{"formula": "alpha-tin monoxide", "case": "-1% biaxial strain in the (001) plane", "xc": "r2SCAN+D3(BJ)", "length of lattice vector a [Å]": 3.763, "c-axis lattice parameter [Å]": 4.800, "density ρ [g cm⁻³]": 6.582, "avg. NN distance r_NN [Å]": 2.212, "minimum distance from O to its nearest neighbors [Å]": 2.212, "longest O–neighbour distance in the first coordination sphere [Å]": 2.212, "expt.": "unstrained SnO (romarchite, P4/nmm): density 6.398 g/cm³ (X-ray density); unstrained SnO (tetragonal PbO (B10) type, P4/nmm): a = 3.804, c = 4.826 Å"}